First-principles data

Nb6Sr14O29 (001) surface in #1 by r2SCAN+rVV10 -> surface energy 1.1 J/m²